orthorhombic LuAlSi (Cmcm, no. 63) by HLE17 -> near-Fermi-level density of states (DOS, window half-width ≈ 0.2 eV) 0.245 states/eV per atom
tetragonal LaGd2In (P4/mmm, no. 123) by r²SCAN (remark: not the ground state) -> near-Fermi-level density of states (DOS, window half-width ≈ 0.2 eV) 0.870 states/eV per atom, Fermi-surface average of vF 3.177 10⁵ m/s, spin polarization P close to the Fermi level 4.81 %, highest spin moment of any atom 7.336 μB
LaYCu2Ga2 (P-3m1), on the lattice of LaYCu2Si2 by optB86b-vdW -> near-Fermi-level density of states (DOS, window half-width ≈ 0.2 eV) 0.886 states/eV per atom
tetragonal Hf2NbSn (P4/mmm, no. 123) by rVV10 -> near-Fermi-level density of states (DOS, window half-width ≈ 0.2 eV) 0.713 states/eV per atom, Fermi-surface average of vF 3.861 10⁵ m/s
HfMoSi (Ima2) by OFR2 -> near-Fermi-level density of states (DOS, window half-width ≈ 0.2 eV) 0.558 states/eV per atom
trigonal NiCu3Ag2 (P-3m1, no. 164), +2% strain along [0001], no Poisson relaxation by r²SCAN -> near-Fermi-level density of states (DOS, window half-width ≈ 0.2 eV) 0.451 states/eV per atom, strain energy 3.718 meV atom⁻¹, applied uniaxial stress (σ > 0 for tension) 4.092 GPa
orthorhombic AgPdO2 (Pmmm, no. 47), fixed AgCuO2 cell by r²SCAN -> near-Fermi-level density of states (DOS, window half-width ≈ 0.2 eV) 0.381 states/eV per atom, Fermi-surface average of vF 3.386 10⁵ m/s
tetragonal Y2CuZnAs2O2 (P-4m2, no. 115) by r2SCAN+rVV10 -> near-Fermi-level density of states (DOS, window half-width ≈ 0.2 eV) 0.183 states/eV per atom
monoclinic Y4AsP2Se (P2/m, no. 10), ε_biax = +1.5% in the (001) plane by r²SCAN -> near-Fermi-level density of states (DOS, window half-width ≈ 0.2 eV) 0.213 states/eV per atom, strain energy 5.375 meV atom⁻¹, mean in-plane normal stress in the tension-positive convention 2.391 GPa
orthorhombic W4C3 (Cmmm, no. 65), fixed V4C3 cell by vdW-DF2 -> near-Fermi-level density of states (DOS, window half-width ≈ 0.2 eV) 0.336 states/eV per atom
trigonal Ga2AlN2As (P3m1, no. 156) by OFR2 -> near-Fermi-level density of states (DOS, window half-width ≈ 0.2 eV) 0.157 states/eV per atom
orthorhombic Y2Au2Al (Cmmm, no. 65) by WC -> near-Fermi-level density of states (DOS, window half-width ≈ 0.2 eV) 0.636 states/eV per atom
Ti3Ru2Ir (P4/mmm) by optB88-vdW -> near-Fermi-level density of states (DOS, window half-width ≈ 0.2 eV) 0.666 states/eV per atom
VTiWSi6 (P2), on the lattice of ZrTiWSi6 by SCAN -> near-Fermi-level density of states (DOS, window half-width ≈ 0.2 eV) 0.399 states/eV per atom
L12 Pt3Ag (Pm-3m) by optB86b-vdW (remark: doubtful) -> near-Fermi-level density of states (DOS, window half-width ≈ 0.2 eV) 0.947 states/eV per atom
Ca2Rh3 (Immm) by optB88-vdW -> near-Fermi-level density of states (DOS, window half-width ≈ 0.2 eV) 0.999 states/eV per atom, spin polarization P close to the Fermi level -28.19 %, highest spin moment of any atom 0.383 μB